Calculations on solute Sn atoms in tetragonal tantalum nitride (Ta4N5) in I4/m (rich limits from the elemental reference phases or the onset of spontaneous vacancy formation, neglecting secondary compound phases) with r2SCAN meta-GGA (remark: not checked against measurements) yield an activation energy for interstitial diffusion at equilibrium under Ta-rich conditions, referenced to the most stable site of 5.35 eV and an activation energy for interstitial diffusion at equilibrium under N-rich conditions, referenced to the most stable site of 7.07 eV.
With PBEsol on r²SCAN geometries, we obtain for solute Pt atoms in orthorhombic molybdenum carbide (Mo2C) in Pbcn (rich limits from the elemental reference phases or the onset of spontaneous vacancy formation, neglecting secondary compound phases) (remark: not checked against measurements; a lower, disordered structure isn't counted; this route is in doubt) an activation energy for interstitial diffusion at equilibrium under Mo-rich conditions, referenced to the most stable site of 4.81 eV and an activation energy for interstitial diffusion at equilibrium under C-rich conditions, referenced to the most stable site of 5.12 eV.
Calculations on solute Pd atoms in trigonal niobium nitride (Nb2N) in P-31m (rich limits from the elemental reference phases or the onset of spontaneous vacancy formation, neglecting secondary compound phases) with PBEsol on r²SCAN geometries (remark: not checked against measurements; a lower, disordered structure isn't counted; this route is in doubt) yield an activation energy for interstitial diffusion at equilibrium under Nb-rich conditions, referenced to the most stable site of 3.96 eV and an activation energy for interstitial diffusion at equilibrium under N-rich conditions, referenced to the most stable site of 5.57 eV.
With optB86b-vdW on r²SCAN geometries, we obtain for solute Cd atoms in hexagonal zirconium boride (ZrB2) in P6/mmm (rich limits from the elemental reference phases or the onset of spontaneous vacancy formation, neglecting secondary compound phases) (remark: not checked against measurements; may not be converged with the cell's size; this route is in doubt) an activation energy for interstitial diffusion at equilibrium under Zr-rich conditions, referenced to the most stable site of 10.68 eV and an activation energy for interstitial diffusion at equilibrium under B-rich conditions, referenced to the most stable site of 12.96 eV.
Calculations on solute Sb atoms in orthorhombic titanium silicide (TiSi2) in Fddd (rich limits from the elemental reference phases or the onset of spontaneous vacancy formation, neglecting secondary compound phases) with optB86b-vdW on r²SCAN geometries (remark: not checked against measurements) yield an activation energy for interstitial diffusion at equilibrium under Ti-rich conditions, referenced to the most stable site of 5.02 eV and an activation energy for interstitial diffusion at equilibrium under Si-rich conditions, referenced to the most stable site of 4.19 eV.
Calculations on solute Pd atoms in trigonal vanadium nitride (V2N) in P-31m (rich limits from the elemental reference phases or the onset of spontaneous vacancy formation, neglecting secondary compound phases) with PBEsol on r²SCAN geometries (remark: not checked against measurements) yield an activation energy for interstitial diffusion at equilibrium under V-rich conditions, referenced to the most stable site of 3.97 eV and an activation energy for interstitial diffusion at equilibrium under N-rich conditions, referenced to the most stable site of 5.66 eV.
Calculations on solute Pd atoms in orthorhombic molybdenum nitride (MoN) in Pnma (rich limits from the elemental reference phases or the onset of spontaneous vacancy formation, neglecting secondary compound phases) with optB86b-vdW on r²SCAN geometries (remark: not checked against measurements; the perfect host can distort, which makes this less sure; this route is in doubt) yield an activation energy for interstitial diffusion at equilibrium under Mo-rich conditions, referenced to the most stable site of 7.06 eV and an activation energy for interstitial diffusion at equilibrium under N-rich conditions, referenced to the most stable site of 8.14 eV.
Calculations on dissolved Sn in ZrC in Fm-3m (rich limits set by the pure elements or spontaneous vacancies, ignoring other compounds) with PBEsol on r²SCAN geometries (remark: not checked against measurements) yield an activation energy for interstitial diffusion at equilibrium under Zr-rich conditions, referenced to the most stable site of 7.69 eV and an activation energy for interstitial diffusion at equilibrium under C-rich conditions, referenced to the most stable site of 8.25 eV.